First-principles data

According to r2SCAN+rVV10 shifted to the HSE06 gap, C6H3Br3O2 in P212121 has an onset of direct absorption at 1 per μm of 4.46 eV, a calculated onset above band gap of 0.26 eV, an onset of direct absorption at 10 per μm of 4.57 eV, a direct absorption at 589 nm of 0.00 per μm and an efficiency of an ideal solar cell 0.5 μm thick by direct absorption of 0.0 %.

According to r2SCAN shifted to the HSE06 gap, K2F13 in P-1 has an onset of direct absorption at 1 per μm of 4.14 eV, a calculated onset above band gap of 0.25 eV, an onset of direct absorption at 10 per μm of 4.96 eV, a direct absorption at 589 nm of 0.00 per μm and an efficiency of an ideal solar cell 0.5 μm thick by direct absorption of 0.0 %.

At the r2SCAN+U shifted to the HSE06 gap level, F3Mn in P42/mnm shows an onset of direct absorption at 1 per μm of 3.25 eV, a calculated onset above band gap of 0.01 eV, an onset of direct absorption at 10 per μm of 3.26 eV, a direct absorption at 589 nm of 0.00 per μm and an efficiency of an ideal solar cell 0.5 μm thick by direct absorption of 2.6 %.

At the r2SCAN+rVV10 shifted to the HSE06 gap level, KYGe2Br8 in P-1 shows an onset of direct absorption at 1 per μm of 3.80 eV, a calculated onset above band gap of 0.00 eV, an onset of direct absorption at 10 per μm of 3.98 eV, a direct absorption at 589 nm of 0.00 per μm and an efficiency of an ideal solar cell 0.5 μm thick by direct absorption of 0.2 %.